Calculated properties

crystal & symmetry & system & functional & result \\
\hline
MnBaSbF & P4/nmm, tetragonal & - & r²SCAN+rVV10 & mean atomic volume 24.2 Å^3/atom \\
Hf$_2$Ba$_3$Se$_7$ & I4/mmm, tetragonal & - & DFT (r2SCAN) & mean atomic volume 30.1 Å^3/atom \\
Ga$_{31}$AgSb$_8$As$_{24}$ & R3m, rhombohedral & - & DFT (r2SCAN) & shear modulus G 36 GPa; modulus of elasticity in tension 91 GPa \\
Mg$_2$LuSbO$_6$ & R3, rhombohedral & - & hybrid DFT (HSE06) & theoretical E$_{gap}$ 5.21 eV \\
AlSb (aluminum antimonide) & F$\bar{4}$3m, cubic & - & the study of doping limits (r²SCAN, against HSE06's band edges) & E$_F$ − E$_V$ at the p-type doping limit -0.58 eV; n-type doping limit below the CBM -0.04 eV; lower of the n-type and p-type doping limits -0.58 eV \\
Y3AgGa3 & C2/m & (10-1) surface & DFT (r2SCAN) & surface energy γ 1.22 J/m² \\
MnZnSi$_2$O$_6$ & C2/c, monoclinic & (110) surface plane & DFT (r2SCAN) & surface energy γ 0.88 J/m² \\
CuNi$_2$Y$_2$ & Immm, orthorhombic & - & DFT (r2SCAN) & shear modulus G 27 GPa; modulus of elasticity in tension 74 GPa \\
Sn$_3$SrTe$_4$ & P4/mmm, tetragonal & (110) surface plane & r²SCAN+rVV10 & surface energy γ 0.34 J/m² \\
Al2Te4O11 & P1 & - & hybrid DFT (HSE06) & theoretical min. direct gap 4.32 eV \\
Ca3Ti2O7 & Cmc21 & - & the study of doping limits (r²SCAN, against HSE06's band edges) & n-type doping limit below the CBM -0.85 eV; E$_F$ − E$_V$ at the p-type doping limit 1.49 eV \\
Ni$_7$Ge$_4$ & Cmcm, orthorhombic & (130) surface plane, NSP calculation & DFT (r2SCAN) & surface energy γ 1.40 J/m² \\